Calculated properties

1. NbWS4 in Cm, sheet, 2 layers: PBE+D3(BJ) energy of cleavage 0.62 J/m^2
2. hexagonal NbTa2N3 in P-6, No. 174, substitutional tungsten on the tantalum site (3-fold site), sublattice concentration 1/12: LAK (remark: doubtful: it includes the strain energy of another functional's geometry) substitutional energy 1.93 eV
3. rhombohedral SnPb4Se5 in R-3m, No. 166, (010)-oriented surface, 4.3 Å thick film: LAK calculated smallest direct gap 1.609 eV
4. hexagonal MoWTe4 in P-6m2, No. 187, substitutional selenium on the tellurium site (next to 3 W), sublattice concentration 1/16: LDA calculated largest gap near EF 0.725 eV, calculated energy gap between occupied and unoccupied states 0.725 eV
5. tetragonal AlRu2Nb in P4/mmm, No. 123: PBE enthalpy of formation -0.58 eV per atom
6. tetragonal bismuth oxyselenide in I4/mmm, No. 139, (101)-oriented surface, 7.4 Å thick film: PBEsol conduction band minimum below the vacuum level 3.08 eV
7. arsenopyrite-type FeSbS, (010)-oriented surface, 11.7 Å thick film: PBEsol (remark: doubtful) surface energy 1.22 J/m^2
8. cubic aluminum nitride in Fm-3m, No. 225: PBE0@PBE calculated energy band gap 6.44 eV; vs experiment: AlN (2H, P63mc): band gap 6.2 eV (300 K)
9. CsCl-type PdAl: PBEsol unit-cell edge length a 3.043 Å; vs experiment: a = 3.053 Å (B2, high-temperature phase, 560-700 C)
10. hexagonal Os2Hf in P63/mmc, No. 194, substitutional tantalum on the hafnium site, sublattice concentration 1/12: PW91 D(E) averaged from about 0.4 eV below to about 0.4 eV above EF 0.888 states/eV per atom
11. tetragonal Ti2CTe2 in I4/mmm, No. 139, 2D sheet, 2L: rVV10 calculated energy band gap 0.00 eV
12. orthorhombic Al2In3P5 in Imm2, No. 44, neutral phosphorus-site vacancy (site 1 of 3), simulation box of 30 atoms: PBE (remark: doubtful: the moment doesn't fit the electron count, so bands are partly filled on this k-mesh) cell spin magnetic moment 0.889 Bohr magnetons, highest spin magnetic moment among all atomic sites 0.218 Bohr magnetons
13. SnGeSi4O12 in C222: PBEsol me* 0.79 m_e
14. ScVGe2Si2 in Amm2, (010) surface, 3.6 Å film: PBEsol nearest-neighbor distance averaged over all atoms 2.499 Å, slab thickness d between the centres of the outermost atoms 4.422 Å, minimum nearest-neighbour distance 2.410 Å
15. tetragonal AgCo2 in I4/mmm, No. 139: EAM (force field) (remark: without LO-TO splitting) top zone-centre optical mode 251 cm^-1
16. PdAuSn8 in C222, (010) surface, 5.9 Å film: r2SCAN (remark: doubtful: it includes the strain energy of another functional's geometry) surface energy 0.28 J/m^2